DFT results

| compound | space group | case | method | mean distance from B to 3 Si neighbours (for the defect's B, 64-site cell, one k-point) [Å] |
|---|---|---|---|---|
| zinc-blende SiGe | F-43m | B on Ge's site next to a vacancy of Si, an ordered alloy, charge +1, C3v symmetry | HSE06 at r2SCAN's lattice | 2.038 |